Nb2Fe2CoSi (011) (space group Cmcm) was studied in r²SCAN, where its surface energy equals 2.7 J/m².

Within RPBE, the (10-1) surface of NiAlO2 (space group C2/m) is found to have an adsorption energy of O by RPBE of 1.51 eV, an adsorption energy of CO by RPBE of -0.84 eV and an adsorption energy of O less that of CO by RPBE of 2.35 eV.

Ba16ThSn15O48 (space group Fm-3m) was studied in B3LYP, where its density equals 6.99 g/cm³ and its energy above competing phases equals 8 meV/atom.

Within r²SCAN, D024 HfPt3 is found to have a bulk modulus of 251 GPa.

Sr4HfTi2O10 (space group Cmcm) was studied in HSE, where its volume equals 13 Å³ per atom.

Within r²SCAN, Sr2Th3Ge3C (0001) (space group P63/mcm) is found to have a surface energy of 0.9 J/m².

The (101) surface of BaNd2CuO5 (space group P4/mbm) was studied in r²SCAN, where its adsorption energy of H2O on a metal or metalloid ion equals -1.63 eV, its adsorption energy of CO on a metal or metalloid ion equals -0.43 eV and its adsorption energy of CO on a metal or metalloid ion less that of H2O equals 1.20 eV.

Substitutional Al on the Ti site in Ti2TaO2N3 (space group Cmcm) was studied in r²SCAN, against HSE06's band edges, where its defect's donor level, below the conduction-band bottom equals 1.51 eV, its height of Al's acceptor level above the valence-band top equals 0.71 eV and its defect's deepest level, from the nearer band edge equals 0.71 eV.

orthorhombic CuGeO3 was studied in r²SCAN+rVV10, where its largest atomic moment equals 0.69 μB, its magnetisation equals 0.00 T and its lead of parallel spins over the best other order equals -24 meV per magnetic atom.

Rb4TiO4 (space group C2/c) was studied in HSE, where its formation energy equals -2.1 eV per atom.

Within r²SCAN+rVV10, KSbTe2 (space group R-3m) is found to have a binding energy of a hydrogen-like donor of 3.0 meV, an orbital radius of a hydrogen-like donor of 69.5 Å and a static permittivity that screens a point charge of 37.5.

LuHfTaN4 (space group Pnma) was studied in TASK, where its calculated excess of the least direct gap over the band gap in TASK equals 0.08 eV.